First-principles data

- Mo(110), with half a layer of O in threefold hollows (2×1), surface Mo atom (bonded to O and 10 Mo, and to N of the adsorbate; 1.1 Å below the adsorbate-free surface's top heavy atom) beside the adsorbed product of the step N2H4 → NHNH2* + H* (N2H4 dissociates at a bond to H), coverage 0.89 per nm²: r2SCAN+rVV10 (remark: the product may have lower forms) bonded Mo–O distance 2.11 Å, length of the shortest molybdenum–molybdenum bond 2.60 Å, longest Mo–Mo bond length 3.24 Å, Mo(surface)-N(adsorbate) bond distance 2.28 Å
- bare anatase TiO2(101), Mo atom (in Cl3MoO; bonded to O and 3 Cl, and to O of the surface) of reacted MoOCl4 (split into Cl3MoO (on O and Ti) and Cl (on Ti)), coverage 0.86 per nm²: r2SCAN+rVV10 (remark: other products may be lower) bonded Mo–O distance 1.70 Å, min. Mo-Cl bond distance 2.25 Å, largest bonded Mo–Cl distance 2.50 Å, length of the Mo-O bond to the substrate 1.78 Å, height h above the top non-H atom of the adsorbate-free slab 1.8 Å
- α-cristobalite SiO2(101) with 4.9 single silanols per nm², Mo atom (in Cl3MoO; bonded to O and 3 Cl, and to O of the surface) of the adsorbed product of the step O-H* + MoOCl4 → O-MoOCl3* + HCl, coverage 0.61 per nm²: r2SCAN+rVV10 (remark: the product may have lower forms) bonded Mo–O distance 1.65 Å, min. Mo-Cl bond distance 2.31 Å, largest bonded Mo–Cl distance 2.33 Å, length of the Mo-O bond to the substrate 1.84 Å, height h above the top non-H atom of the adsorbate-free slab 1.7 Å
- bare hexagonal La2O3(0001), Mo atom (in ClMoO2; bonded to 2 O and Cl, and to 2 O of the surface) of the adsorbed product of the step MoO2Cl2 → MoO2Cl* + Cl*, coverage 0.83 per nm²: r2SCAN+rVV10 (remark: the product may have lower forms) bonded Mo–O distance 1.76 Å, bonded Mo–Cl distance 2.29 Å, closest Mo–O contact distance to the surface 1.76 Å, longest Mo–O(surf) bond length 2.22 Å, height h above the top non-H atom of the adsorbate-free slab 2.1 Å